Formula, Space group, System, Theory, Remark, Result
zinc blende Si0.5Ge0.5, -, "V_{Si}, ordered alloy, near-C3v defect with charge q = -2 and electron spin S = 1", HSE06 hybrid DFT, the ground state is unsure, total spin-up minus spin-down population of the Ge atoms 1.30 electrons; total spin-up minus spin-down population of the Si atoms 0.70 electrons
alpha-quartz GeO2, P3121, "vacancy of O next to interstitial H, charge 0, spin 1/2, about C1 symmetry", PBEsol on HSE06 geometries, this charge is never the stable one, total spin-up minus spin-down population of the Ge atoms 0.57 electrons; total spin-up minus spin-down population of the H atoms 0.00 electrons; total spin-up minus spin-down population of the O atoms 0.42 electrons